According to PBE0-D3(BJ)//ωB97X-D3(BJ), bond scission in a free AlCl₂(NCO) molecule to form AlCl₂ and NCO (remark: not checked against measurements) has a BDE at 0 K of 5.03 eV. At the B2GP-PLYP-D3(BJ)//ωB97X-D3(BJ) level, O atom loss from gaseous RuOCl to form RuCl (remark: not checked against measurements; a ground state's spin is unsure) shows a BDE at 0 K of 4.87 eV.